DFT (r2SCAN) run on amorphous InGaZnO4, In atom (bonded to 6 O; to 5 O without the defect; 2.58 Å from the defect) at interstitial H (charge +1; as a hydroxyl; nearest metals Zn at 2.5 Å, Zn at 2.5 Å, In at 2.6 Å, Zn at 2.7 Å and Ga at 3.1 Å) (remark: not checked against measurements; a learned potential made the glass; includes a lasting rearrangement of the glass; without the cell's charged background, about 0.2 eV higher per unit of positive charge; with the core hole its sign may differ) finished: initial-state In 1s core-level binding energy shift relative to the In average in the defect-free film = 0.53 eV, ΔE_B(In 1s, initial state) with respect to the same site in the defect-free cell = -0.20 eV